Calculated properties

hexagonal boron nitride, H–B complex (Hᵢ–B_N), at the measured lattice, charge 0, Cs symmetry / DFT-PBEsol / minimum H-B bond distance at the defect site 1.250 Å